First-principles data

formula	case	theory	remark	core-level Zn 2p binding-energy shift (relative to its element's mean in the defect-free film) [eV]
amorphous InGaZnO4 generated with a cooling rate of 3 K/ps	Zn atom (with a share of the trapped electrons; neighbours O at 2.08, 2.09 and 2.12 Å; nearest metal Ga at 2.38 Å; 4.52 Å from the defect) at interstitial H (charge -1; as a hydroxyl; nearest metals Zn at 2.5 Å, Ga at 2.7 Å, Ga at 2.8 Å, Zn at 2.8 Å and In at 2.9 Å)	HSE06 ΔSCF on r2SCAN geometries	not checked against measurements; a learned potential made the glass; metals trap two of the electrons, and in HSE06 such forms are almost never as stable as charge +1; without the cell's charged background, about 0.2 eV higher per unit of positive charge	0.01